InAl3BP5 (Cm); MACE-MPA-0 (machine-learned potential) (remark: without LO-TO splitting); top zone-centre optical mode 500 cm^-1
W2NbS5Te (P3m1); HSE06+D3(BJ) (remark: without LO-TO splitting); top zone-centre optical mode 452 cm^-1
Ag5Au3 (P4/mmm); PET-MAD-S 1.6 (machine-learned potential) (remark: without LO-TO splitting); top zone-centre optical mode 153 cm^-1
MgZrCd (P4/nmm); PBEsol (remark: without LO-TO splitting); top zone-centre optical mode 229 cm^-1
Au7Cu (I4/mmm, no. 139); EAM (force field) (remark: without LO-TO splitting); top zone-centre optical mode 146 cm^-1
Zr3Zn4Si2 (P-62m); PBEsol (remark: without LO-TO splitting); top zone-centre optical mode 344 cm^-1
NbCrMo4 (Cmmm, no. 65); SevenNet-0 (machine-learned potential) (remark: without LO-TO splitting); top zone-centre optical mode 209 cm^-1
Hf2VIn (P4/mmm); MACE-MPA-0 (machine-learned potential) (remark: without LO-TO splitting); top zone-centre optical mode 172 cm^-1
VMo8 (I4/mmm, no. 139); PET-OMat-S (machine-learned potential) (remark: without LO-TO splitting); top zone-centre optical mode 272 cm^-1
CsLaS2 (R-3m), +1.6% biaxial strain in the (11-20) plane, other dimensions held; PBEsol (remark: without LO-TO splitting); top zone-centre optical mode 231 cm^-1
Sc2VNiO6 (P2_1/c, no. 14); MACE-MPA-0 (machine-learned potential) (remark: without LO-TO splitting); top zone-centre optical mode 677 cm^-1
Ta4AlGe (I422); PET-OMAD-S (machine-learned potential) (remark: without LO-TO splitting); top zone-centre optical mode 416 cm^-1